Be2Hf (P6/mmm), (11-20) surface, 5.6 Å film by TM → surface energy 2.94 J/m²
Hf<sub>3</sub>Pd<sub>5</sub>(1 1 0) (P4/mmm), 12.0 Å film by mBEEF (remark: doubtful: it includes the strain energy of another functional's geometry) → surface energy 1.49 J/m²
Sr<sub>2</sub>Ti<sub>2</sub>As<sub>2</sub>OF<sub>2</sub>(1 0 0) (I4/mmm), 6.0 Å film by r2SCAN meta-GGA → surface energy 1.21 J/m²
InGa4As3Sb2 (R3m), (11-20) surface, 4.2 Å film by r2SCAN meta-GGA → surface energy 0.46 J/m²
Nb<sub>4</sub>AlGeC<sub>2</sub>(11-20) (P-6m2), 7.9 Å film by SevenNet-l3i5 (machine-learned potential) → surface energy 2.09 J/m²
MnCu<sub>3</sub>Al<sub>4</sub>(1 1 0) (P4/mmm), 10.3 Å film by DFT-LDA (remark: doubtful: it includes the strain energy of another functional's geometry) → surface energy 1.06 J/m²
Sc2Ni2Si (C2/c), (010) surface, 7.5 Å film by MACE-MPA-0 (machine-learned potential) → surface energy 1.58 J/m²
Rh<sub>2</sub>Pd<sub>3</sub>(0001) (R-3m), 11.1 Å film by PET-OMat-S (machine-learned potential) → surface energy 2.23 J/m²
Pt5Ag (P4/mmm), (110) surface, 9.8 Å film by HSE06 hybrid DFT (remark: doubtful: it includes the strain energy of another functional's geometry) → surface energy 1.77 J/m²
RuIr3 (Pm-3m), (111) surface, 6.6 Å film by DFT (PBEsol) → surface energy 2.74 J/m²
Sc<sub>5</sub>Si<sub>2</sub>Te<sub>2</sub>(1 1 0) (Cmce), 12.9 Å film by HSE12 (remark: doubtful: it includes the strain energy of another functional's geometry) → surface energy 1.33 J/m²
W<sub>3</sub>Cr<sub>2</sub>(0 0 1) (P4/mmm), 7.6 Å film by HSE06 hybrid DFT (remark: doubtful: it includes the strain energy of another functional's geometry) → surface energy 4.48 J/m²